Simulation summary

Ge<sub>3</sub>Ni<sub>4</sub>Pt<sub>3</sub>Si (space group P3m1), antimony substitutional on germanium (next to 3 Ni and 3 Pt), x_Sb = 11.1% | optB88-vdW | density of states within about 0.4 eV of the Fermi level 0.411 states/eV per atom
nickel disilicide (NiSi<sub>2</sub>) (space group Fm-3m), cobalt substitutional on nickel, x_Co = 6.25% | DFT-PBE (remark: doubtful) | density of states within about 0.4 eV of the Fermi level 0.318 states/eV per atom
CHfNZr (space group R3m), bismuth substitutional on zirconium, x_Bi = 25% | rev-vdW-DF2 | density of states within about 0.4 eV of the Fermi level 0.210 states/eV per atom
CGe<sub>6</sub>Sn (space group P3m1) | SCAN | density of states within about 0.4 eV of the Fermi level 0.064 states/eV per atom
ZnSnTe2 (space group P4/mmm) | DFT-PBE (remark: doubtful) | density of states within about 0.4 eV of the Fermi level 0.284 states/eV per atom
Ti8Si7Ge (space group C2/m), neutral Ti vacancy (site 1 of 3), 32-atom cell | DFT-PBEsol | density of states within about 0.4 eV of the Fermi level 0.637 states/eV per atom
TiV<sub>4</sub>Si<sub>3</sub> (titanium vanadium silicide) (space group I4/mcm) | DFT (LDA) | density of states within about 0.4 eV of the Fermi level 0.858 states/eV per atom
Sc3AlN (space group Pm-3m) | DFT-PBEsol | density of states within about 0.4 eV of the Fermi level 0.429 states/eV per atom